First-principles data

amorphous SiO2 with 4.1 OH per nm², Sn atom (in C2H6NSn; bonded to N, and to 3 O of the surface) of the adsorbed product of the step O-H* + (O)2Sn(NMe2)2* → (O)3Sn(NMe2)* + HNMe2 (earlier: Sn(NMe2)4 binds at O-H and loses NMe2 as HNMe2, then the grafted group loses NMe2 as HNMe2 to another O-H), coverage 0.69 per nm² | HSE06 ΔSCF on r²SCAN+rVV10 geometries (remark: not checked against measurements; one small patch, and a learned potential made the glass; the surface is metastable, as it has a lower form; the product may have lower forms) | core-level Sn 3d5/2 binding-energy shift (relative to Sn bonded to 4 N in gaseous Sn(NMe2)4): 1.99 eV
uncovered (111) face of CoSi2 with a terminal silicon–cobalt–silicon trilayer, Sn atom (bonded to 4 N, and to Co and Si of the surface) of intact adsorbed Sn(NMe2)4, 0.91 nm⁻² coverage | r²SCAN ΔSCF on r²SCAN+rVV10 geometries (remark: not checked against measurements; partly dissociated, with a bond stretched by over 18%; at best metastable, as a reacted form is lower) | core-level Sn 3d5/2 binding-energy shift (relative to Sn bonded to 4 N in gaseous Sn(NMe2)4, after adding the adsorbate-free surface's work function): -0.03 eV | initial-state part of the Sn 3d5/2 shift (relative to Sn bonded to 4 N in gaseous Sn(NMe2)4, after adding the adsorbate-free surface's work function): 2.33 eV | final-state (screening) part of the Sn 3d5/2 shift (relative to Sn bonded to 4 N in gaseous Sn(NMe2)4, after adding the adsorbate-free surface's work function): -2.36 eV
Ru(0001), with a quarter layer of O in hcp hollows (2×2), Sn atom (in C6H18N3Sn; bonded to 3 N, and to 2 Ru of the surface) of reacted Sn(NMe2)4 (split into C6H18N3Sn (on Ru) and C2H6N (on Ru)), coverage 0.99 per nm² | PBEsol ΔSCF on r²SCAN+rVV10 geometries (remark: not checked against measurements; other products may be lower) | core-level Sn 3d5/2 binding-energy shift (relative to Sn bonded to 4 N in gaseous Sn(NMe2)4, after adding the adsorbate-free surface's work function): -0.58 eV
fluorinated (110)-oriented rutile SnO2 with surface F densities of 4.7 nm⁻² (terminal) and 4.7 nm⁻² (bridging), surface Sn atom (bonded to F and 5 O; 1.9 Å below the surface's top heavy atom; one of 6 alike) | PBEsol ΔSCF on r²SCAN+rVV10 geometries (remark: its lab check passed, but had no case like this) | core-level Sn 3d5/2 binding-energy shift (relative to the substrate's own line): -0.09 eV
bare RuAl(110) surface, Sn atom (bonded to 4 N, and to 2 Al and 2 Ru of the surface) of intact adsorbed Sn(NMe2)4, 1.00 nm⁻² coverage | PBEsol ΔSCF on r²SCAN+rVV10 geometries (remark: not checked against measurements; partly dissociated, with a bond stretched by over 18%; at best metastable, as a reacted form is lower) | core-level Sn 3d5/2 binding-energy shift (relative to Sn bonded to 4 N in gaseous Sn(NMe2)4, after adding the adsorbate-free surface's work function): -1.03 eV
bare (110)-oriented molybdenum surface, Sn atom (bonded to 4 Mo of the surface) of reacted SnCl4 (split into Sn (on Mo) and 4 × Cl (on Mo)), 0.89 nm⁻² coverage | r²SCAN ΔSCF on r²SCAN+rVV10 geometries (remark: not checked against measurements; other products may be lower) | core-level Sn 3d5/2 binding-energy shift (relative to Sn bonded to 4 Cl in gaseous SnCl4, after adding the adsorbate-free surface's work function): -6.26 eV | initial-state part of the Sn 3d5/2 shift (relative to Sn bonded to 4 Cl in gaseous SnCl4, after adding the adsorbate-free surface's work function): -2.81 eV | final-state (screening) part of the Sn 3d5/2 shift (relative to Sn bonded to 4 Cl in gaseous SnCl4, after adding the adsorbate-free surface's work function): -3.45 eV
gaseous tin tetrabromide (SnBr4), Sn atom (bonded to 4 Br), isolated molecular species | r²SCAN ΔSCF on r²SCAN+rVV10 geometries | core-level Sn 3d5/2 binding-energy shift (relative to Sn bonded to 4 C in gaseous SnMe4): 3.25 eV | initial-state part of the Sn 3d5/2 shift (relative to Sn bonded to 4 C in gaseous SnMe4): 3.48 eV | final-state (screening) part of the Sn 3d5/2 shift (relative to Sn bonded to 4 C in gaseous SnMe4): -0.23 eV
amorphous InGaZnO4 with 6.9 OH per nm², Sn atom (in C8H25N4Sn; bonded to 4 N, and to O of the surface) of reacted Sn(NMe2)4 (turned into C8H25N4Sn (with H from the slab, on Ga and O)), coverage 0.86 per nm² | r²SCAN ΔSCF on r²SCAN+rVV10 geometries (remark: not checked against measurements; one small patch, and a learned potential made the glass; the surface is metastable, as it has a lower form; other products may be lower) | core-level Sn 3d5/2 binding-energy shift (relative to Sn bonded to 4 N in gaseous Sn(NMe2)4): 0.45 eV | initial-state part of the Sn 3d5/2 shift (relative to Sn bonded to 4 N in gaseous Sn(NMe2)4): 1.30 eV | final-state (screening) part of the Sn 3d5/2 shift (relative to Sn bonded to 4 N in gaseous Sn(NMe2)4): -0.85 eV
bare TiN(100), Sn atom (in C6H18N3Sn; bonded to 3 N, and to Ti of the surface) of reacted Sn(NMe2)4 (split into C6H18N3Sn (on Ti) and C2H6N (on Ti)), coverage 0.86 per nm² | RPBE ΔSCF on r²SCAN+rVV10 geometries (remark: not checked against measurements; other products may be lower) | core-level Sn 3d5/2 binding-energy shift (relative to Sn bonded to 4 N in gaseous Sn(NMe2)4, after adding the adsorbate-free surface's work function): -2.56 eV
gaseous tris(dimethylamido)(methyl)tin (SnMe(NMe2)3), Sn atom (bonded to 3 N and C), isolated molecular species | HSE06 ΔSCF on r²SCAN+rVV10 geometries | core-level Sn 3d5/2 binding-energy shift (relative to Sn bonded to 4 C in gaseous SnMe4): 0.27 eV
Ir(111), with a quarter layer of O in fcc hollows (2×2), Sn atom (bonded to 4 N, and to O and Ir of the surface) of intact adsorbed Sn(NMe2)4, coverage 0.98 per nm² | PBEsol ΔSCF on r²SCAN+rVV10 geometries (remark: not checked against measurements; partly dissociated, with a bond stretched by over 18%) | core-level Sn 3d5/2 binding-energy shift (relative to Sn bonded to 4 N in gaseous Sn(NMe2)4, after adding the adsorbate-free surface's work function): -0.37 eV
hydroxyl-covered monoclinic HfO2(-111) with OH densities of 2.3 nm⁻² (terminal) and 2.3 nm⁻² (bridging), Sn atom (in C8H25N4Sn; bonded to 4 N, and to 2 O of the surface) of reacted Sn(NMe2)4 (turned into C8H25N4Sn (with H from the slab, on Hf and O)), 0.76 nm⁻² coverage | HSE06 ΔSCF on r²SCAN+rVV10 geometries (remark: not checked against measurements; other products may be lower) | core-level Sn 3d5/2 binding-energy shift (relative to Sn bonded to 4 N in gaseous Sn(NMe2)4): 0.55 eV
chlorine-passivated Si(100)-2×1 surface with a single Cl on every dimer atom, Sn atom (in C4H12N2Sn; bonded to 2 N, and to 2 Cl of the surface) of reacted Sn(NMe2)4 (split into C4H12Cl2N2Sn (with Cl2 from the slab, with no bond to the surface) and 2 × C2H6N (on Si)), 0.85 nm⁻² coverage | PBEsol ΔSCF on r²SCAN+rVV10 geometries (remark: not checked against measurements; other products may be lower; less sure, as electrons probably drifted into a level that the hole pulls down) | core-level Sn 3d5/2 binding-energy shift (relative to Sn bonded to 4 N in gaseous Sn(NMe2)4): 0.55 eV
gaseous tetraethyltin (SnEt4), Sn atom (bonded to 4 C), isolated molecule | RPBE ΔSCF on r²SCAN+rVV10 geometries | core-level Sn 3d5/2 binding-energy shift (relative to Sn bonded to 4 C in gaseous SnMe4): -0.46 eV